DFT results

Q: What does r2SCAN meta-GGA give for HfFeCoSn (F-43m)?
A: The D(EF) with spin-orbit interaction is 0.30 per eV per atom.